Simulation summary

compound & system & method & remark & initial-state O 1s core-level shift (CLS) from the mean O binding energy in the defect-free film [eV] & ΔEB(O 1s, initial state) with respect to the same site in the defect-free cell [eV] \\
\hline
amorphous 2:1:1 indium-gallium-zinc oxide & O atom (bonded to 2 In, 1 Ga and 1 Zn; 2.86 Å from the defect) at interstitial H (charge -1; as H on metal; nearest metals In at 1.8 Å, In at 2.1 Å, In at 2.8 Å, Ga at 3.1 Å and In at 3.2 Å) & r2SCAN & not checked against measurements; a learned potential made the glass; usually not the lowest form at this charge; without the cell's charged background, about 0.2 eV higher per unit of positive charge; with the core hole its sign may differ & 0.29 & -0.10 \\